First-principles data

Formula  Theory  Remark  Schottky barrier height for electrons [eV]  Schottky barrier height for holes [eV]
CoSi on a ZnSe(001) substrate  r2SCAN with HSE06 band edges  this method failed a lab check: a barrier's change between two contacts on one III–V crystal; this method failed a lab check: a barrier's change between two nitrides or other such compounds on Si or Ge  1.37  0.924
Rh on an In2AsP(001) substrate  r2SCAN with HSE06 band edges  this method failed a lab check: a barrier's change between two contacts on one III–V crystal; this method failed a lab check: a barrier's change between two nitrides or other such compounds on Si or Ge  -0.124  0.874
orthorhombic Ag3Sn(100) on top of monoclinic Cu2SiSe3(010)  r2SCAN+rVV10 with HSE06 band edges  this method failed a lab check: a barrier's change between two metals on one substrate  0.789  0.624
P6222 NbGe2(10-11) on Cmcm TlI(010)  r2SCAN+rVV10 with HSE06 band edges  this method failed a lab check: a barrier's change between two metals on one substrate  0.948  1.30
TiSi2 on CdSe(10-10)  r2SCAN with HSE06 band edges  this method failed a lab check: a barrier's change between two contacts on one III–V crystal; this method failed a lab check: a barrier's change between two nitrides or other such compounds on Si or Ge  -0.0515  1.47
L21 Co2FeAl(110) on top of cubic TiNiSn(110)  r2SCAN+rVV10 with HSE06 band edges  this method failed a lab check: a barrier's change between two metals on one substrate  0.173  0.422
hexagonal Dy(10-10) on top of C-type Gd2O3(110)  r2SCAN+rVV10 with HSE06 band edges  this method failed a lab check: a barrier's change between two metals on one substrate; 4f levels left out  0.923  4.47
α-Al(100) on top of zircon-type ZrSiO4(110)  r2SCAN+rVV10 with HSE06 band edges  this method failed a lab check: a barrier's change between two metals on one substrate  1.27  5.22
Fm-3m Co2MnSi(211) on Pnma InSbS3(001)  r2SCAN+rVV10 with HSE06 band edges  this method failed a lab check: a barrier's change between two metals on one substrate  1.83  0.317
CrB-type NiB(111) on top of triclinic Bi4O7(110)  r2SCAN+rVV10 with HSE06 band edges  this method failed a lab check: a barrier's change between two metals on one substrate  0.415  1.68
1L MoS2 contacted by Ta(110)  r2SCAN+rVV10 with HSE06 band edges  the sheet didn't stay whole; this method failed a lab check: a barrier's change between two contacts, against spectra  0.889  1.19
bcc Cr(111) on top of hexagonal MoS2(0001)  r2SCAN+rVV10 with HSE06 band edges  this method failed a lab check: a barrier's change between two metals on one substrate  0.731  0.715